## single Al adatom at a close-packed step of fcc Co(100)
r2SCAN+rVV10 results
remark: this method missed its lab check on barriers
barrier to adatom hopping along the ascending step edge, on the lower terrace side: 0.349 eV
activation energy for hopping down over the step edge, starting at the upper edge: 0.649 eV
Ea for step descent by exchange (initial state at the upper step edge): 0.658 eV

## isolated W adatom at the A-type step (square microfacet) of Mg(0001)
r2SCAN+rVV10 results
remark: this method missed its lab check on barriers; the adatom is metastable, as it's lower once it enters or rearranges the surface
barrier to adatom hopping along the ascending step edge, on the lower terrace side: 0.465 eV